{"formula": "tetragonal lanthanum silver titanium oxide LaAgTi2O6", "sg": "P4/mmm, #123", "case": "+3.6% biaxial strain in the (001) plane, other dimensions held", "xc": "PBEsol", "strain energy per atom [meV atom⁻¹]": 36.68, "average of the two in-plane principal stresses (tension taken as positive) [GPa]": 13.27}
{"formula": "rhombohedral cobalt iridium nickel silicide CoIrNi2Si8", "sg": "R-3m, #166", "case": "-1% uniaxial strain along [0001]", "xc": "PBEsol", "cell length a [angstrom]": 3.850, "lattice constant c [angstrom]": 37.44, "ρ [g cm⁻³]": 6.148, "average nearest-neighbor distance ⟨dNN⟩ [angstrom]": 2.312, "minimum distance from Ni to its nearest neighbors [angstrom]": 2.305, "longest Ni bond length in the first coordination shell [angstrom]": 2.351}